Calculated properties

Task: estimate the DFT (r2SCAN) result for germanium-site lead (Pb$_{Ge}$) in α-quartz germanium(IV) oxide.
Answer: Bader charge of the Pb atom in charge state 0 2.13 e and Bader charge of the Pb atom in charge state -2 1.43 e